Simulation summary

At the DFT (r2SCAN) level, LiBaBi [P-6m2] shows a density of 5.78 g/cm3, an energy relative to competing phases of 55 meV/atom and a cohesion energy of 2.94 eV atom⁻¹.